{"formula": "InAl3O6", "sg": "R3, No. 146", "xc": "DFT (LDA)", "hole mass (harmonic mean over directions) [m_e]": 2.167}
{"formula": "GeSiO4", "sg": "I41md", "xc": "DFT-PBE", "hole mass (harmonic mean over directions) [m_e]": 1.279}
{"formula": "MgCd2Zn2Te5", "sg": "Imm2, No. 44", "case": "+1% biaxial strain in the (001) plane", "xc": "DFT (LDA)", "hole mass (harmonic mean over directions) [m_e]": 0.207}
{"formula": "Li2GaInO4", "sg": "C2/m", "xc": "DFT-PBEsol", "remark": "doubtful", "hole mass (harmonic mean over directions) [m_e]": 1.282}